First-principles data

Al(Ti) in TiGe3O8 in Pmmm (1 in 4) was studied in DFT (r2SCAN), where its computed maximum bandgap in the neighbourhood of the Fermi energy equals 2.233 eV and its computed HOMO-LUMO energy gap ΔE_HL equals 0.000 eV.

The (10-10) surface plane of PdNi3 in R-3m (3.7 Å film) was studied in DFT (PBEsol), where its computed E_gap equals 0.00 eV.

Within HSE03, the (001) surface plane of Sc6Rh5Ge in Immm (20.5 Å film) (remark: doubtful: it includes the strain energy of another functional's geometry) is found to have an E_surf of 1.63 J m⁻².

Sn(i)^0 in Sn5Ge5Si6 in P3m1 (48-atom cell) was studied in DFT (PBEsol), where its computed HOMO-LUMO energy gap ΔE_HL equals 0.000 eV.

Within MGGAC, the (0001) surface plane of In2Te in P-3m1 (5.5 Å film) is found to have an ionization energy of 4.88 eV.

Within DFT (PBEsol), the (101) surface plane of Ta4Pt5Zn in P4/mmm (11.1 Å film) is found to have a N(E) within ~0.2 eV of E_F of 0.671 states/eV per atom.

Within rev-vdW-DF2, a neutral H interstitial in Sr2Rh3PdGe4 in P-4m2 (30-atom cell, from the pure elements) (remark: doubtful: it includes the strain energy of another functional's geometry) is found to have an E_f of 0.27 eV.

Fe(Ni) (11-fold site) in Ni6HfGe4 in P-6m2 (1 in 18) was studied in HSE12s, where its N(E) within ~0.4 eV of E_F equals 0.336 states/eV per atom.

V(Sr)^0 in SrZnBiH in P3m1 (36-atom cell, from the pure elements) was studied in hybrid DFT (HSE06) (remark: doubtful: it includes the strain energy of another functional's geometry), where its E_f equals 4.43 eV.

N(O) (next to 2 Pt) in Ca2PtO4 in Pbam (1 in 16) was studied in GAM (remark: doubtful: it includes the strain energy of another functional's geometry), where its energy of substitution equals 3.27 eV.

Within DFT (r2SCAN), Cd(Ti) in Ti2Ag in I4/mmm (5.56% Cd) is found to have a length of lattice vector a of 2.932 Å, a c-axis lattice parameter of 12.00 Å, a mean dopant–neighbour distance over the 12 closest atoms of 2.906 Å and an atomic volume change ΔΩ/Ω_0 of 0.601 %.

Within DFT (r2SCAN), Ti(Y) in tetragonal YSi2 (1 in 10) is found to have a N(E) within ~0.4 eV of E_F of 0.433 states/eV per atom.

Within DFT-LDA, GaBAs2 in P3m1 (remark: doubtful: it includes the strain energy of another functional's geometry) is found to have a formation energy from the elements of 0.07 eV per atom.

The (10-10) surface plane of AgAlO2 in P6_3/mmc (10.0 Å film) was studied in AM05, where its ionization energy equals 5.26 eV.

Within hybrid DFT (HSE06), YPd2Si in P63/mmc is found to have a computed E_gap of 0.00 eV.

Within DFT (r2SCAN), the (11-20) surface plane of In2Al3P3Sb2 in R3m (4.2 Å film) is found to have an electron affinity of 3.65 eV.

Within r2SCAN+rVV10, Cu(Co) in CsCl-type CoSi (1 in 16) (remark: doubtful: it includes the strain energy of another functional's geometry) is found to have an energy of substitution of 1.95 eV.

Within r2SCAN-L, Pd3Ni in P6_3/mmc is found to have a N(E) within ~0.2 eV of E_F of 1.839 states/eV per atom, an electron spin polarization in an energy window around E_F of -73.89 % and a maximum local spin moment of 0.945 Bohr magnetons.

P substituting for As (next to 4 Ga) in InGaAsSb in P-4m2 (1 in 8) was studied in DFT (r2SCAN), where its length of lattice vector a equals 4.311 Å, its c-axis lattice parameter equals 12.28 Å, its mean dopant–neighbour distance over the 4 closest atoms equals 2.466 Å and its atomic volume change ΔΩ/Ω_0 equals -0.678 %.

ZrPdSi in P31m was studied in MS-PBEl, where its N(E) within ~0.4 eV of E_F equals 0.469 states/eV per atom.

The (11-20) surface plane of Ag6Cu in R-3 (7.5 Å film) was studied in DFT (r2SCAN), where its E_surf equals 1.12 J m⁻².

V(Ba)^0 in BaCdS2 in Pnma (32-atom cell) was studied in DFT (r2SCAN), where its maximum local spin moment equals 0.306 Bohr magnetons.

Within DFT (r2SCAN), Ti(Zr) (site 1 of 2) in Zr3Ir2NiZnAl2 in Cm (1 in 9) is found to have a length of lattice vector a of 7.162 Å, a unit cell dimension b of 12.19 Å, a c-axis lattice parameter of 3.398 Å, a mean dopant–neighbour distance over the 11 closest atoms of 2.859 Å and an atomic volume change ΔΩ/Ω_0 of -1.288 %.

Within r2SCAN+D3(BJ), the (001) surface of Li2WO4-IV in C2/c (12.5 Å film) is found to have an ionization energy of 7.53 eV.